DFT results

At the PBEsol level, Mg3F2Br4 (100) in I4/mmm (3.9 Å slab) shows an electron affinity χ of 4.1 eV.
At the PBE level, monoclinic Sr2ZnWO6 shows a calculated band-gap energy of 3.1 eV.
At the r2SCAN level, a neutral missing Ir atom (site 2 of 2) in ZrTaIr2Si2 in Pmn2_1 (24 atoms per supercell) shows an electronic DOS in a window of about ±0.4 eV centered on the Fermi energy of 0.479 states/eV per atom.
At the RPBE level, Li2F (11-20) in P-3m1 (4.3 Å slab) shows an E_vac − EF of 2.6 eV.
According to PBE, YLuV2O8 (100) in I-4m2 (7.1 Å slab) has a specific surface energy of 0.5 J m⁻².
When bulk Pt (Fm-3m) is measured, the band gap is 0 eV (a metal, no gap). At the r2SCAN level, Pt (110) in Fm-3m (4.2 Å slab) shows a calculated band-gap energy of 0.0 eV.
According to PBEsol, a neutral missing P atom in hexagonal GaP (Ga-rich limit, 36-atom supercell) has a defect formation energy of 2.6 eV.
At the rSCAN level, cotunnite-type SrH2 (001) (7.2 Å slab) (remark: doubtful: it includes the strain energy of another functional's geometry) shows a specific surface energy of 0.6 J m⁻².
At the GFN1-xTB (tight binding) level, CuAu-ordered In0.5Ga0.5P shows a cell volume per atom of 24 Å3/atom.
At the PBE level, NbWTe4 in Cm (remark: doubtful: it includes the strain energy of another functional's geometry) shows a formation energy per atom of -0.1 eV per atom.
At the PBEsol level, the (100) surface of Mg5ZnO6 in C2/m (19.0 Å film) shows an ionization energy of 5.0 eV.
According to HSE06, a (010) slab of YScInN3 (film thickness ~7 Å, plane indexed on the ordered lattice, La replacing the outermost Y atoms) has an ionization energy of 3.9 eV.
At the PBEsol level, a neutral missing N atom in HfZrCN in P4/mmm (32 atoms per supercell) shows a mean outward NN displacement Δr around the defect of 0.085 Å and a max. displacement of host atoms of 0.108 Å.
At the PBEsol level, a neutral missing Ni atom in KNi2Se2 in I4/mmm (25-atom supercell, referenced to the pure elements) shows a defect formation energy of 0.4 eV.
At the LDA level, Sc3In (111) in Pm-3m (7.7 Å slab) shows an E_vac − EF of 4.0 eV.
According to PET-OMat-S (machine-learned potential), RbLi4La in P6/mmm has a c44 of 4.51 GPa.
At the PBE level, Bi replacing Mg (next to 2 P and 2 Se) in Mg4P2Se in P4/mmm (1/16 substitution) shows a lattice parameter a of 5.405 Å, a lattice constant c of 5.311 Å, a ⟨d⟩ from the doped site to its 4 NNs of 2.849 Å and a relative variation of the volume per atom of 2.124 %.
According to HSE06@PBE, the (110) surface of GeSiO4 in C2221 (5.0 Å film) has a calculated band-gap energy of 6.3 eV.
According to PBE+D3(BJ), Cl substituting for Se (site 1 of 3) in Sb4Se3Te3 in Pm (16.7% Cl) has a lattice parameter a of 7.197 Å, a cell length b of 4.266 Å, a lattice constant c of 9.763 Å, a ⟨d⟩ from the doped site to its 3 NNs of 2.910 Å and a relative variation of the volume per atom of 0.864 %.
At the r2SCAN level, La2B3C in Amm2 shows an average B nearest-neighbor distance of 1.485 Å.
At the MACE-MPA-0 (machine-learned potential) level, Nb2CN (11-20) in R-3m (7.8 Å slab) shows a specific surface energy of 2.1 J m⁻².
According to PBE+D3(BJ), Sb substituting for Se in Janus SnSSe in P3m1 (under +0.75% of biaxial strain in the (0001) plane, 1 in 9) (remark: doubtful) has a total spin magnetic moment of the cell of 0.238 Bohr magnetons and a largest single-site spin moment (m_max) of 0.031 Bohr magnetons.
At the PBEsol level, NaLiAl2Se4 (010) in C222_1 (9.6 Å slab) shows an ionization energy of 4.6 eV.
At the PBEsol level, Sc replacing Zr in C14 ZrOs2 (1/12 substitution) shows an electronic DOS in a window of about ±0.4 eV centered on the Fermi energy of 0.897 states/eV per atom.